{"formula": "TaW3SSe7", "sg": "P3m1", "xc": "GFN1-xTB (tight binding)", "density of states N(E) averaged over approximately EF ± 0.4 eV [states/eV per atom]": 0.332}
{"formula": "Ge6PbTe8", "sg": "R-3", "xc": "rev-vdW-DF2", "density of states N(E) averaged over approximately EF ± 0.4 eV [states/eV per atom]": 0.394}
{"formula": "CaAg5AlGa", "sg": "Cmcm", "xc": "r²SCAN-L", "density of states N(E) averaged over approximately EF ± 0.4 eV [states/eV per atom]": 0.321}
{"formula": "In2Al4N3As3", "sg": "P3m1", "xc": "rMS-RPBEl", "density of states N(E) averaged over approximately EF ± 0.4 eV [states/eV per atom]": 0.081}
{"formula": "Sc2CrPd9", "sg": "P4/mmm", "xc": "WC", "density of states N(E) averaged over approximately EF ± 0.4 eV [states/eV per atom]": 0.836, "DOS spin polarization near EF [%]": 26.22, "largest local magnetic moment (spin contribution) [μB]": 2.734}
{"formula": "Sb4S3", "sg": "R-3m", "xc": "DFT (LDA)", "density of states N(E) averaged over approximately EF ± 0.4 eV [states/eV per atom]": 0.113}
{"formula": "CuAu3Ag2In4Sn2", "sg": "Pmm2", "xc": "DFT-PBEsol", "remark": "doubtful: the k-mesh, or the interpolation on it, may be too coarse", "density of states N(E) averaged over approximately EF ± 0.4 eV [states/eV per atom]": 0.399, "ΔE relative to the Fmm2 configuration [meV atom⁻¹]": 3.572}
{"formula": "WAs", "sg": "Cmcm", "case": "+3% biaxial strain in the (001) plane, other dimensions held", "xc": "DFT-HSE06", "density of states N(E) averaged over approximately EF ± 0.4 eV [states/eV per atom]": 0.405, "energy difference ΔE with respect to the unstrained lattice [meV atom⁻¹]": 41.05, "average in-plane stress (tensile positive) [GPa]": 12.92}
{"formula": "Co2PtNi3", "sg": "R-3m", "xc": "MS-PBEl", "density of states N(E) averaged over approximately EF ± 0.4 eV [states/eV per atom]": 0.886, "DOS spin polarization near EF [%]": -61.10, "largest local magnetic moment (spin contribution) [μB]": 1.996}
{"formula": "Ga5B3N7P", "sg": "P3m1", "xc": "TM", "density of states N(E) averaged over approximately EF ± 0.4 eV [states/eV per atom]": 0.104}
{"formula": "CuCr5Se8", "sg": "F-43m", "xc": "DFT-PBEsol", "density of states N(E) averaged over approximately EF ± 0.4 eV [states/eV per atom]": 0.304, "DOS spin polarization near EF [%]": 92.19, "largest local magnetic moment (spin contribution) [μB]": 3.096}
{"formula": "Sr2CaLaNi8", "sg": "R3m", "xc": "DFT-PBEsol", "density of states N(E) averaged over approximately EF ± 0.4 eV [states/eV per atom]": 0.753}
{"formula": "MgSiB4", "sg": "Cmmm", "xc": "WC", "density of states N(E) averaged over approximately EF ± 0.4 eV [states/eV per atom]": 0.152}
{"formula": "Ba3Au2Zn2P4", "sg": "P-3m1", "case": "at 8 GPa", "xc": "DFT (LDA)", "density of states N(E) averaged over approximately EF ± 0.4 eV [states/eV per atom]": 0.163}
{"formula": "4Hc-TaSe2", "sg": "P63mc", "case": "+4.5% shear strain between [11-20] and [0001]", "xc": "optB88-vdW", "density of states N(E) averaged over approximately EF ± 0.4 eV [states/eV per atom]": 0.689}
{"formula": "Cu2CdGeS2Te2", "sg": "Ama2", "case": "+1.6% biaxial strain in the (100) plane", "xc": "DFT-PBEsol", "density of states N(E) averaged over approximately EF ± 0.4 eV [states/eV per atom]": 0.197, "energy difference ΔE with respect to the unstrained lattice [meV atom⁻¹]": 3.911, "average in-plane stress (tensile positive) [GPa]": 1.620}
{"formula": "orthorhombic MnAl6", "case": "-0.8% uniaxial strain along [010]", "xc": "DFT-HSE06", "density of states N(E) averaged over approximately EF ± 0.4 eV [states/eV per atom]": 0.211, "energy difference ΔE with respect to the unstrained lattice [meV atom⁻¹]": 0.594, "tension-positive uniaxial stress [GPa]": -1.570}
{"formula": "Mo2ZnO4", "sg": "Fd-3m", "case": "-1.5% uniaxial strain along [110]", "xc": "DFT-HSE06", "density of states N(E) averaged over approximately EF ± 0.4 eV [states/eV per atom]": 0.082}
{"formula": "Hf3NbC2Si2", "sg": "P-3m1", "case": "P-3m1 order with 17% unlike pairs", "xc": "DFT-PBEsol", "density of states N(E) averaged over approximately EF ± 0.4 eV [states/eV per atom]": 0.391, "ΔE relative to the P3m1 configuration [meV atom⁻¹]": 0.209}
{"formula": "Hf3Mo4N7", "sg": "C2/m", "xc": "r²SCAN+SOC", "density of states N(E) averaged over approximately EF ± 0.4 eV [states/eV per atom]": 0.414}
{"formula": "MgY2Zn2Cd2", "sg": "P-1", "case": "P-1 order with 29% unlike pairs", "xc": "DFT-PBEsol", "density of states N(E) averaged over approximately EF ± 0.4 eV [states/eV per atom]": 0.617, "ΔE relative to the C2/m configuration [meV atom⁻¹]": 18.57}
{"formula": "MnGa6", "sg": "Cmcm", "xc": "DFT-PBEsol", "density of states N(E) averaged over approximately EF ± 0.4 eV [states/eV per atom]": 0.331}
{"formula": "CGe13Si2", "sg": "P3m1", "case": "-1% biaxial strain in the (0001) plane", "xc": "rMS-RPBEl", "density of states N(E) averaged over approximately EF ± 0.4 eV [states/eV per atom]": 0.060}
{"formula": "MnPt2", "sg": "Pnma", "xc": "TM", "density of states N(E) averaged over approximately EF ± 0.4 eV [states/eV per atom]": 0.649, "largest local magnetic moment (spin contribution) [μB]": 3.656}